Simulation summary

At the r2SCAN meta-GGA level, an In atom (bonded to 5 O; 2.86 Å from the defect) at an O vacancy holding two H (charge 0; as two H on metals; the missing O was bonded to 2 In and 1 Ga; nearest metals Ga at 1.8 Å, In at 2.3 Å, Zn at 2.8 Å, In at 2.9 Å and Zn at 3.5 Å) in amorphous InGaZnO₄ quenched at 270 K/ps (remark: such values missed their lab check, which had only other elements; a learned potential made the glass; includes a lasting rearrangement of the glass; the sign means little, as η is near 1) shows a ¹¹⁵In C_Q of 163 MHz and a quadrupolar asymmetry parameter η_Q of 0.98.